DFT results

Task: estimate the PET-OMat-S (machine-learned potential) result for a neutral Cd vacancy (site 4 of 4) in Cd7Se5Te2 in I-4m2 (28-atom cell, from the pure elements).
Answer: energy of formation 2.2 eV

Task: estimate the HSE06 result for the neutral point defect V<sub>Hf</sub> in orthorhombic HfSiW in Pnma (24-atom cell).
Answer: electronic DOS in a window of about ±0.4 eV centered on the Fermi energy 0.233 states/eV per atom